Computed values

Calculations on a Ti_In center in zinc blende InP (M_tot = 0 μ_B at q = +1, M_tot = 1 μ_B at q = 0) with DFT-HSE06 (remark: such values missed their lab check) yield a relaxation energy (charge +1, from the geometry of charge 0) of 0.20 eV, a Huang Rhys factor (charge +1, from the geometry of charge 0) of 7.4, an effective phonon energy (charge +1, along the +1/0 configuration coordinate) of 25 meV, a relaxation energy (charge 0, from the geometry of charge +1) of 0.20 eV, a Huang Rhys factor (charge 0, from the geometry of charge +1) of 7.4 and an effective phonon energy (charge 0, along the +1/0 configuration coordinate) of 25 meV.
With DFT-r2SCAN, we obtain for an As_O center in corundum (Al2O3) (M_tot = 0 μ_B at q = +1, M_tot = 1 μ_B at q = 0) (remark: a lower electronic state was found; such values missed their lab check) a relaxation energy (charge +1, from the geometry of charge 0) of 1.47 eV and a relaxation energy (charge 0, from the geometry of charge +1) of 2.47 eV.
Calculations on Zn on In's site next to interstitial H in bixbyite In2O3 [Ia-3] (on the In site with 6 O neighbours at a mean 2.19 Å, net spin 1 μB at charge +1 and 0 μB at charge 0, in a metastable form at charge 0) with DD-r²SCAN (remark: such values missed their lab check) yield a relaxation energy (charge +1, from the geometry of charge 0) of 0.88 eV, a Huang Rhys factor (charge +1, from the geometry of charge 0) of 28, an effective phonon energy (charge +1, along the +1/0 configuration coordinate) of 26 meV, a relaxation energy (charge 0, from the geometry of charge +1) of 1.27 eV, a Huang Rhys factor (charge 0, from the geometry of charge +1) of 38 and an effective phonon energy (charge 0, along the +1/0 configuration coordinate) of 30 meV.
Calculations on a C_O center in rutile SnO2 (total magnetization 0 μB (charge +4) and 1 μB (charge +3), defect in a metastable atomic configuration at charges +4 and +3) with HISS (remark: it has rearranged away from the named sites; one charge is never the lowest (negative U); the same atoms are lower as another defect; an unsure charge correction; such values missed their lab check) yield a relaxation energy (charge +4, from the geometry of charge +3) of 1.47 eV, a Huang Rhys factor (charge +4, from the geometry of charge +3) of 39, an effective phonon energy (charge +4, along the +4/+3 configuration coordinate) of 34 meV, an effective phonon energy (charge +3, along the +4/+3 configuration coordinate) of 33 meV and an emission width at 0 K (hole capture at charge +3) of 0.58 eV.
Calculations on a C_O center in monoclinic ZrO2 [P21/c, No. 14] (on O bonded to 4 Zr at 2.21 Å on average, magnetization 0 μB per cell at charge 0 and 1 μB per cell at charge -1, not the lowest-energy form at charge 0) with DFT-r2SCAN (remark: one charge is never the lowest (negative U); a lower electronic state was found; from an extrapolated curve; such values missed their lab check) yield a relaxation energy (charge -1, from the geometry of charge 0) of 3.78 eV.
Calculations on a Mg_Cu center in cuprite Cu2O (total spin moment of 1 μB in the 0 charge state and 0 μB in the -1 charge state, with a metastable structure in the -1 charge state) with HISS (remark: it has rearranged away from the named sites; from an extrapolated curve; such values missed their lab check) yield a relaxation energy (charge -1, from the geometry of charge 0) of 0.70 eV.
With DD-r²SCAN, we obtain for Ge_Si–Hf_Si in beta-Si3N4 (total spin moment of 1 μB in the -1 charge state and 0 μB in the -2 charge state, with a metastable structure in the -1 charge state) (remark: it has rearranged away from the named sites; one charge is never the lowest (negative U); such values missed their lab check) a relaxation energy (charge -1, from the geometry of charge -2) of 1.57 eV and a relaxation energy (charge -2, from the geometry of charge -1) of 1.40 eV.
Calculations on a Cu_Ga center in CuAu-I ordered InGaAs2 (M_tot = 1 μ_B at q = -1, M_tot = 0 μ_B at q = -2) with DD-r²SCAN (remark: such values missed their lab check) yield a relaxation energy (charge -1, from the geometry of charge -2) of 0.08 eV, a Huang Rhys factor (charge -1, from the geometry of charge -2) of 6.5, an effective phonon energy (charge -1, along the -1/-2 configuration coordinate) of 11 meV, a relaxation energy (charge -2, from the geometry of charge -1) of 0.09 eV, a Huang Rhys factor (charge -2, from the geometry of charge -1) of 6.8 and an effective phonon energy (charge -2, along the -1/-2 configuration coordinate) of 12 meV.
With DD-r²SCAN, we obtain for Si on Hf's site next to a vacancy of O in monoclinic HfO2 [P21/c] (on the O site with 3 Hf neighbours at a mean 2.08 Å, net spin 1 μB at charge -1 and 0 μB at charge -2) (remark: such values missed their lab check) a relaxation energy (charge -1, from the geometry of charge -2) of 0.85 eV, a Huang Rhys factor (charge -1, from the geometry of charge -2) of 24, an effective phonon energy (charge -1, along the -1/-2 configuration coordinate) of 28 meV, a relaxation energy (charge -2, from the geometry of charge -1) of 0.77 eV, a Huang Rhys factor (charge -2, from the geometry of charge -1) of 22 and an effective phonon energy (charge -2, along the -1/-2 configuration coordinate) of 26 meV.
Calculations on N on O's site in HfZrO4 [Pc] (on the O site with 2 Hf + 2 Zr neighbours at a mean 2.19 Å, net spin 0 μB at charge +5 and 1 μB at charge +4, in a metastable form at charge +5) with DD-r²SCAN (remark: it has rearranged away from the named sites; a lower electronic state was found; one charge is never the lowest (negative U); an unsure charge correction; a lower structure may be missing; such values missed their lab check) yield a relaxation energy (charge +5, from the geometry of charge +4) of 1.24 eV, a Huang Rhys factor (charge +5, from the geometry of charge +4) of 34, an effective phonon energy (charge +5, along the +5/+4 configuration coordinate) of 31 meV, a relaxation energy (charge +4, from the geometry of charge +5) of 1.50 eV, a Huang Rhys factor (charge +4, from the geometry of charge +5) of 38 and an effective phonon energy (charge +4, along the +5/+4 configuration coordinate) of 35 meV.
Calculations on Sb_Si–F_i in diamond cubic Si (M_tot = 0 μ_B at q = +2, M_tot = 1 μ_B at q = +1) with HISS (remark: one charge is never the lowest (negative U); the pair isn't bound at some charges; from an extrapolated curve; such values missed their lab check) yield a relaxation energy (charge +1, from the geometry of charge +2) of 0.11 eV and a Huang Rhys factor (charge +1, from the geometry of charge +2) of 6.6.
Calculations on a C_N center in orthorhombic Si2N2O [Cmc21, No. 36] (M_tot = 0 μ_B at q = +1, M_tot = 1 μ_B at q = 0) with DFT-r2SCAN (remark: a lower electronic state was found; one charge would lose its carrier to a band; such values missed their lab check) yield a relaxation energy (charge +1, from the geometry of charge 0) of 0.45 eV, a Huang Rhys factor (charge +1, from the geometry of charge 0) of 7.0, an effective phonon energy (charge +1, along the +1/0 configuration coordinate) of 40 meV, a relaxation energy (charge 0, from the geometry of charge +1) of 0.56 eV, a Huang Rhys factor (charge 0, from the geometry of charge +1) of 8.7 and an effective phonon energy (charge 0, along the +1/0 configuration coordinate) of 47 meV.